Calculated properties

WC predicts that the iron boride Fe2B in I4/mcm (+2.4% biaxial strain in the (001) plane) has a calculated energy band gap of 0.00 eV. Experimentally, unstrained Fe2B (I4/mcm) has a band gap of 0 eV (a metal, no gap).
r2SCAN meta-GGA gives Rb4AuI2Cl in Cmmm an atomic volume of 45.7 Å^3/atom.